## triclinic Ge4Se3S in #2, phosphorus at an interstitial site, an ordered alloy
DD-RSH-CAM results
remark: a lower state may be missing; a charge may not be stable; a further charge may be stable; this method missed its lab check
maximum stable charge state, q_max: 3 e

## cubic Al8SbAs7 in #216, magnesium-on-aluminum substitution, an ordered alloy, on the 16e site with 3 As + 1 Sb neighbours at a mean 2.49 Å
r2SCAN with HSE06 band edges results
remark: a further charge may be stable; this method missed its lab check
maximum stable charge state, q_max: 0.00 e
minimum stable charge state: -1 e

## rutile germanium(IV) oxide, iron-on-germanium substitution
hybrid DFT (HSE06) results
remark: a further charge may be stable; this method missed its lab check
maximum stable charge state, q_max: 1 e
minimum stable charge state: -1 e

## rhombohedral dibismuth triselenide, platinum-on-bismuth substitution
DD-RSH-CAM results
remark: a further charge may be stable; this method missed its lab check
maximum stable charge state, q_max: 1 e
minimum stable charge state: -1 e

## tetragonal perovskite barium metatitanate, palladium-on-barium substitution
r2SCAN with HSE06 band edges results
remark: the perfect host is probably unstable at 0 K
maximum stable charge state, q_max: 2 e
minimum stable charge state: -2 e

## bixbyite lanthanum sesquioxide, boron-on-oxygen substitution
hybrid DFT (HSE06) results
remark: a further charge may be stable
maximum stable charge state, q_max: 5 e

## Ga7AlAs8 in F-43m, interstitial Mn, an ordered alloy
r2SCAN with HSE06 band edges results
remark: a lower state may be missing; a further charge may be stable
maximum stable charge state, q_max: 2 e
minimum stable charge state: 0.00 e

## luzonite Ga3AlAs4 in P-43m, Ge on Ga's site, an ordered alloy
hybrid DFT (HSE06) results
remark: this method missed its lab check
maximum stable charge state, q_max: 1 e
minimum stable charge state: 0.00 e

## cubic Mg3CdTe4 in #215, bismuth-on-magnesium substitution, an ordered alloy
r2SCAN+rVV10 with HSE06 band edges results
maximum stable charge state, q_max: 1 e
minimum stable charge state: -1 e

## monoclinic GaAl7N8 in #8, manganese-on-aluminum substitution, an ordered alloy, on the 4b site with 4 N neighbours at a mean 1.89 Å
DD-RSH-CAM results
remark: this method missed its lab check
maximum stable charge state, q_max: 2 e
minimum stable charge state: -1 e

## cubic GaAl3P4 in #215, manganese-on-gallium substitution, an ordered alloy
r2SCAN with HSE06 band edges results
remark: this method missed its lab check
maximum stable charge state, q_max: 1 e
minimum stable charge state: -1 e

## ferroelectric LiTaO3 in R3c, Hf on Ta's site
hybrid DFT (HSE06) results
remark: the carriers may be the host's own; a charge may not be stable
maximum stable charge state, q_max: 3 e